CuHgF4 (I4/mcm) by r²SCAN -> ΔE to next VB (same spin) 0.00 eV
ErPtGe2 (Immm) by r²SCAN -> unscreened free-carrier plasma energy ħω_p 3.48 eV, smallest eigenvalue of the unscreened plasma frequency tensor 2.44 eV, energy of the lowest plasmon mode 17.36 eV, solar absorptance of an opaque sample 49 %, luminous transmittance T_lum for a 10 nm thin film 24 %, spectral extent of optical hyperbolicity 0.00 eV
LiCo(CO3)(PO4) (P21) by r2SCAN+U -> formation energy per atom -1.75 eV atom⁻¹
CeAgPa2O8 (F222) by r²SCAN -> Vzz(Ag) -9.48 ×10²¹ V/m², asymmetry parameter η of the Ag EFG tensor 0.81